Within transition-state theory on rev-vdW-DF2//r2SCAN+rVV10, the reaction Mo(PhEt)2 → C16H19Mo* + H* (by C-H scission, on the surface's metal atoms; Mo(PhEt)2 = bis(ethylbenzene)molybdenum) at a full inhibitor layer of butylphosphonic acid (bound by BuPO3H2 → PC4H10O3* + ½ H2; 5.6 per nm²), less one molecule per cell, on bare TiN(100) (1.78 nm² cell, gas at 10 Pa) (remark: not checked against measurements; from a constrained structure, not a true saddle; with estimated vibrations) is found to have a log10 of the reaction probability at 250 °C of -35.7.
Within transition-state theory on r2SCAN+rVV10, the reaction InMe3 → InCH3* + CH3* + CH3* (in which further bonds part too; InMe3 = trimethylindium) on bare Mo(110) slab (1.12 nm² periodic slab, gas held at 10 Pa) (remark: this method missed its lab check on sticking probabilities; an upper limit; no saddle was found) is found to have a log10 of the reaction probability at 250 °C of 0.0.
Within transition-state theory on optB88-vdW//r2SCAN+rVV10, the reaction Mo(MeCp)(CO)2(NO) → O* + C8H7MoNO2* (Mo(MeCp)(CO)2(NO) = dicarbonyl(methylcyclopentadienyl)(nitrosyl)molybdenum) at a full inhibitor layer of bis(dimethylamino)dimethylsilane (bound by SiMe2(NMe2)2 → SiC4H12N* + C2H6N*; 1.3 per nm²) on bare W(110) slab (1.48 nm² periodic slab, gas held at 10 Pa) (remark: not checked against measurements; an unconfirmed saddle; the inhibitors move aside, over an unknown barrier; with estimated vibrations) is found to have a log10 of the reaction probability at 250 °C of -3.1.
Within transition-state theory on HSE06-D3(BJ)//r2SCAN+rVV10, the reaction Mo(C6H6)2 → Mo(C6H6)* + C6H6 on amorphous Al2O3 with 7.2 OH per nm² (1.11 nm² cell, gas at 10 Pa) (remark: r2SCAN+rVV10 missed its lab check on sticking probabilities; a higher saddle may lie on the way; a lower path may exist; a structure isn't fully relaxed; an upper limit; one patch of a glass that a learned potential made; the slab has a lower form) is found to have a log10 of the reaction probability at 250 °C of -11.4.